Calculations on SrPd2SnAs [Cmme] with AM05 yield a density of electronic states g(E) within roughly 0.4 eV on either side of the Fermi level of 0.492 states/eV per atom. Calculations on Si on the Ge site in MgLu2Ge2 [P4/mbm] (1/12 substitution) with r2SCAN yield a density of electronic states g(E) within roughly 0.4 eV on either side of the Fermi level of 0.252 states/eV per atom. With rev-vdW-DF2, we obtain for neutral B at an interstitial site in V2Al [I4/mmm] (supercell of 27 atoms) a density of electronic states g(E) within roughly 0.4 eV on either side of the Fermi level of 0.908 states/eV per atom. Calculations on TiIrRhAl [Imm2] with r2SCAN yield a density of electronic states g(E) within roughly 0.4 eV on either side of the Fermi level of 0.306 states/eV per atom, a modulus of rigidity (Hill average) of 119.1 GPa, a Hill-averaged Young's modulus of 305.3 GPa, a Poisson's ratio (Hill) of 0.281, a longitudinal sound speed in the polycrystalline material of 6.002 km s⁻¹ and a polycrystalline transverse sound velocity of 3.310 km s⁻¹. With r2SCAN, we obtain for Ti2CuH2 [I4/mmm] a density of electronic states g(E) within roughly 0.4 eV on either side of the Fermi level of 0.652 states/eV per atom. With r2SCAN+D3(BJ)-ATM+SOC, we obtain for Zn on the Ir site (site 1 of 2) in NbIr [Pmma] (1/12 substitution) (remark: doubtful: the average over energy may be far from the value at the Fermi level itself, and can even change the other way) a density of electronic states g(E) within roughly 0.4 eV on either side of the Fermi level of 0.808 states/eV per atom. With r2SCAN, we obtain for a neutral Bi interstitial in Bi5S8 [F-43m] (26-atom cell) a density of electronic states g(E) within roughly 0.4 eV on either side of the Fermi level of 0.099 states/eV per atom. With r2SCAN+SOC, we obtain for neutral Zn on the Cu site (next to 6 Cu, 5 La and 1 Zn) in La3Cu8Zn [P3m1] (supercell of 36 atoms) a density of electronic states g(E) within roughly 0.4 eV on either side of the Fermi level of 0.534 states/eV per atom.